Calculated properties

Si (Fd-3m) with Mn on 1.56% of the Si sites (7.7×10²⁰ cm⁻³) (periodic array of neutral dopants, at the undoped r2SCAN lattice, site symmetry -43m, no spin-orbit coupling) was studied in LAK on r2SCAN geometries (remark: not checked against measurements; the valence band edge is ill-defined), where its calculated mean energy of the second-lowest spin-majority Mn d level within the gap, measured from the valence-band maximum equals 0.63 eV, its calculated bottom of the second-lowest majority-spin Mn d level in the gap (above the valence band edge) equals 0.51 eV, its calculated top of the second-lowest majority-spin Mn d level in the gap (above the valence band edge) equals 0.78 eV, its filling of the second-lowest spin-majority Mn d state in the bandgap equals 1.0 % and its share on Mn of the second-lowest majority-spin Mn d level in the gap equals 29 %.